First-principles data

crystal & symmetry & functional & remark & formation energy per atom [eV per atom] \\
\hline
CaTl$_{2}$Te$_{4}$ & #66 & LAK & doubtful: it includes the strain energy of another functional's geometry & -0.45 \\